Simulation summary

crystal  method  remark  reaction threshold energy from thermochemistry at 0 K [eV]
gas-phase dissociative electron attachment e⁻ + CoCp(CO)(NH3) → CoCp(CO)⁻ + NH3  PBE0-D3(BJ)//ωB97X-D3(BJ)  not checked against measurements; a ground state's spin is unsure  -0.29
F-atom loss on electron ionization of gaseous NbF$_{5}$(CO) (products: NbF$_{4}$(CO)⁺ + F + 2 e⁻)  ωB97M-V//ωB97X-D3(BJ)  not checked against measurements  13.08